Calculated properties

alpha-Al2O3, oxygen self-interstitial adjacent to a silicon substitutional on aluminum (O_i–Si_Al), charge 0, spin 1/2, about C1 symmetry, nucleus: O with 3 Al at 1.83 to 1.94 Å and 1 O at 1.89 Å, 1.89 Å from the atom with the most spin by hybrid DFT (HSE06) (remark: this charge is never the stable one) -> smallest-magnitude principal value of the ¹⁷O hyperfine tensor 16.1 MHz, principal component of A(¹⁷O) with the second-largest magnitude 16.7 MHz, principal component of A(¹⁷O) with the largest absolute value -226 MHz, core contribution to the ¹⁷O Fermi contact term 68.4 MHz
ZrHfO4 (space group Pc), oxygen self-interstitial adjacent to a tungsten substitutional on hafnium (O_i–W_Hf), polar orthorhombic phase, Hf and Zr in alternate (001) planes, charge -2, spin 1, about C1 symmetry, nucleus: O with 3 Zr at 2.07 to 2.87 Å, 1 Hf at 2.08 Å and 2 O at 2.29 to 2.37 Å, part of the defect, 3.17 Å from the atom with the most spin by hybrid DFT (HSE06) -> smallest-magnitude principal value of the ¹⁷O hyperfine tensor 0.21 MHz, principal component of A(¹⁷O) with the second-largest magnitude -0.33 MHz, principal component of A(¹⁷O) with the largest absolute value 0.69 MHz, core contribution to the ¹⁷O Fermi contact term 0.12 MHz
HfO2 (space group Pca21), Ti on Hf's site, charge -2, spin 1, about C1 symmetry, nucleus: O with 3 Hf at 2.11 to 2.17 Å and 1 Ti at 2.19 Å, 2.19 Å from the atom with the most spin by hybrid DFT (HSE06) (remark: the electron may be partly the host's own) -> smallest-magnitude principal value of the ¹⁷O hyperfine tensor 1.40 MHz, principal component of A(¹⁷O) with the second-largest magnitude 1.96 MHz, principal component of A(¹⁷O) with the largest absolute value 3.17 MHz, core contribution to the ¹⁷O Fermi contact term 0.26 MHz
MgO, silver substitutional on magnesium (Ag_Mg), charge +2, spin 1/2, about D4h symmetry, nucleus: O with 5 Mg at 2.11 to 2.13 Å and 1 Ag at 2.17 Å, 2.17 Å from the atom with the most spin, mean of 2 alike by hybrid DFT (HSE06) -> smallest-magnitude principal value of the ¹⁷O hyperfine tensor -12.6 MHz, principal component of A(¹⁷O) with the second-largest magnitude -12.6 MHz, principal component of A(¹⁷O) with the largest absolute value -136 MHz, core contribution to the ¹⁷O Fermi contact term 34.6 MHz
alpha-quartz SiO2 (space group P3221), tin substitutional on silicon adjacent to a germanium substitutional on silicon (Sn_Si–Ge_Si), charge -1, spin 1/2, about C1 symmetry, nucleus: O with 1 Si at 1.59 Å and 1 Sn at 1.97 Å, 1.97 Å from the atom with the most spin by hybrid DFT (HSE06) (remark: a lower, rearranged state exists) -> smallest-magnitude principal value of the ¹⁷O hyperfine tensor -32.7 MHz, principal component of A(¹⁷O) with the second-largest magnitude -32.9 MHz, principal component of A(¹⁷O) with the largest absolute value -49.9 MHz, core contribution to the ¹⁷O Fermi contact term 3.71 MHz
wurtzite ZnO (space group P63mc), Ag on Zn's site next to a vacancy of Zn, charge -2, spin 1/2, about Cs symmetry, nucleus: O with 3 Zn at 1.89 Å, 3.33 Å from the atom with the most spin, mean of 2 alike by hybrid DFT (HSE06) -> smallest-magnitude principal value of the ¹⁷O hyperfine tensor -2.39 MHz, principal component of A(¹⁷O) with the second-largest magnitude -2.46 MHz, principal component of A(¹⁷O) with the largest absolute value -7.20 MHz, core contribution to the ¹⁷O Fermi contact term 1.16 MHz
monoclinic ZrO2 (space group P21/c), Ir on Zr's site, charge +3, spin 2, about C1 symmetry, nucleus: O with 1 Ir at 1.92 Å and 2 Zr at 2.15 to 2.16 Å, 1.92 Å from the atom with the most spin by hybrid DFT (HSE06) -> smallest-magnitude principal value of the ¹⁷O hyperfine tensor -0.38 MHz, principal component of A(¹⁷O) with the second-largest magnitude 3.88 MHz, principal component of A(¹⁷O) with the largest absolute value -13.1 MHz, core contribution to the ¹⁷O Fermi contact term 4.69 MHz